DFT results

rev-vdW-DF2//r2SCAN+rVV10 run on bare W(110) surface, reaction MoOF4 → MoF4* + O* at a full inhibitor layer of acetylacetone (enol) (bound by Hacac → C5H7O2* + ½ H2; 2.7 per nm²), supercell area of 1.48 nm² (remark: not checked against measurements) finished: energy of the adsorbed products relative to the separated reactants = -0.77 eV
scalar-relativistic r2SCAN run on single uncharged copper atom in free space, lowest-energy spin-unrestricted solution found finished: net number of unpaired spins = 1, highest occupied orbital energy = -4.91 eV